Formula  Space group  System  Theory  Remark  Result
amorphous In-Zn-O with In:Zn = 1:2  -  In atom (bonded to 5 O; 3.22 Å from the defect) at an O vacancy holding two H (charge 0; as two H on metals; the missing O was bonded to 4 In; nearest metals In at 2.3 Å, In at 2.6 Å, In at 2.6 Å, In at 2.8 Å and Zn at 3.0 Å)  HSE06 on r2SCAN geometries  such values missed their lab check, which had only other elements; a learned potential made the glass  quadrupole coupling C_Q of ¹¹⁵In -301 MHz
gaseous CH2FI⁺  -  doublet, cation of: fluoroiodomethane  ωB97X-D3(BJ)  -  Hirshfeld spin population on the F atom 0.00; Hirshfeld spin population on the I atom 0.96
antipolar Pbca HfO2 (010) slab in vacuum (4 cation layers)  -  indices based on a 10.0 × 5.2 × 5.0 Å unit cell, bare surfaces  r2SCAN+rVV10  not checked against measurements; it may have no barrier to the lower form; only metastable  mean bond length in cation layer 1 (counted from the surface, mean of both faces) 2.050 Å; mean bond length in cation layer 2 (counted from the surface, mean of both faces) 2.121 Å
antipolar Pbca phase of Hf0.5Zr0.5O2 with 6.25% Si substitution on the cation sublattice  -  in-plane lattice fixed to the polar phase's (111) plane at -2% biaxial strain, most stable orientation of this phase, one Hf15Zr15Si2O64 special quasirandom structure  r2SCAN+rVV10  -  effective coordination number of O 3.2; mean bond length of O 2.088 Å
Si2 V1  P6222  interstitial vanadium  PBEsol + transition-state theory with r2SCAN vibrations  the same calculation in r2SCAN missed its lab check on diffusion in compounds; a lower path may exist  log10 of the defect's own diffusion coefficient in cm²/s at 300 °C (in the basal plane) -13.6
amorphous In-Ga-O with In:Ga = 3:1  -  O atom (bonded to 1 In and 2 Ga; 3.86 Å from the defect) at an O vacancy (charge +2; the missing O was bonded to 3 In and 1 Ga; nearest metals In at 2.2 Å, Ga at 2.3 Å, In at 2.3 Å, In at 2.8 Å and Ga at 3.1 Å)  LAK on r2SCAN geometries  such values missed their lab check; a learned potential made the glass  quadrupole coupling C_Q of ¹⁷O 5.21 MHz
a-SiO2 (4.1 OH/nm²)  -  reaction [C4H9O3P]H* + HfCl4 → [C4H9O3P]HfCl3* + HCl at a full inhibitor layer of butylphosphonic acid (bound by BuPO3H2 + OH* → PC4H10O3* + H2O; 3.4 per nm²), supercell area 1.45 nm², p_gas = 10 Pa  transition-state theory on optB88-vdW//r2SCAN+rVV10  not checked against measurements; a chelated product may be lower; an unconfirmed saddle; one patch of a glass that a learned potential made; the slab has a lower form; with estimated vibrations  log10 of the reverse rate constant in s⁻¹ (250 °C) 11.7
amorphous In-Ga-O with In:Ga = 1:2  -  Ga atom (bonded to 6 O; 3.93 Å from the defect) at interstitial H (charge -1; as a hydroxyl; nearest metals Ga at 2.5 Å, In at 2.6 Å, Ga at 2.6 Å, In at 2.8 Å and Ga at 2.9 Å)  DFT-r2SCAN  such values missed their lab check; a learned potential made the glass; metals trap two of the electrons, and in HSE06 such forms are almost never as stable as charge +1; includes a lasting rearrangement of the glass  quadrupole coupling C_Q of ⁷¹Ga 9.0 MHz; field-gradient asymmetry η 0.48